## CaZn2Ge2 (I4/mmm)
r2SCAN meta-GGA results
mass density: 5.47 g/cm³

## orthorhombic vanadium disulfide (Fmm2)
r²SCAN+rVV10 results
mass density: 3.56 g/cm³

## orthorhombic zirconium triselenide (Cmcm)
r²SCAN+rVV10 results
remark: elastically unstable
mass density: 5.57 g/cm³

## tetragonal ordered MgIn₀.₅Ga₄.₅ (P4/mmm)
r2SCAN meta-GGA results
remark: elastically unstable
mass density: 5.88 g/cm³

## rhombohedral barium bismuthate
r2SCAN meta-GGA results
mass density: 7.90 g/cm³
experiment: BaBiO3 (orthorhombic): density 7.88 g/cm³

## tetragonal Ba₂YPd₄Sn₃ (P4̄m2)
r2SCAN meta-GGA results
mass density: 7.56 g/cm³

## orthorhombic BaPd₅As₂ (Immm)
r2SCAN meta-GGA results
mass density: 8.98 g/cm³

## monoclinic Ba₄IrIn (C2/c)
r2SCAN meta-GGA results
remark: elastically unstable
mass density: 5.97 g/cm³

## orthorhombic PuTcB₄ (Pbam)
r2SCAN meta-GGA results
mass density: 10.3 g/cm³

## tetragonal YZrGa (I4/mmm)
r2SCAN meta-GGA results
mass density: 5.82 g/cm³

## tetragonal LaPdPtAl₂ (P4/nmm)
r2SCAN meta-GGA results
mass density: 8.38 g/cm³

## cubic PdZrF₆ (Fm3̄m)
r2SCAN meta-GGA results
mass density: 3.56 g/cm³

## orthorhombic Sr₂MgCrN₄ (Pmmn)
r2SCAN meta-GGA results
remark: elastically unstable
mass density: 4.25 g/cm³

## tetragonal In₃CrF₆ (P4/mnc)
r²SCAN+U results
mass density: 4.87 g/cm³

## monoclinic C₁₅H₁₀O₆Zn (P2/c)
r²SCAN+rVV10 results
mass density: 1.90 g/cm³

## V2Pd9Bi (P4/mmm)
r2SCAN meta-GGA results
mass density: 11.3 g/cm³

## cubic Ga₃Bi (Pm3̄m)
r2SCAN meta-GGA results
remark: elastically unstable
mass density: 7.70 g/cm³

## tetragonal La₂ScPd₂ (P4/mbm)
r2SCAN meta-GGA results
remark: elastically unstable
mass density: 7.06 g/cm³

## tetragonal BaBiSe₂F (P4/nmm)
r²SCAN+rVV10 results
mass density: 6.49 g/cm³

## monoclinic RbCr₂PaO₈ (C2/m)
r2SCAN meta-GGA results
mass density: 4.06 g/cm³

## monoclinic In₂CrF₆ (C2/m)
r²SCAN+U+rVV10 results
mass density: 5.09 g/cm³

## cubic La₃Rh₃Bi₄ (I4̄3d)
r²SCAN+rVV10 results
mass density: 10.1 g/cm³

## tetragonal BaPtZnGe₂ (I4̄m2)
r2SCAN meta-GGA results
mass density: 8.38 g/cm³

## Rh2HfGa (Fm-3m)
r2SCAN meta-GGA results
mass density: 12.3 g/cm³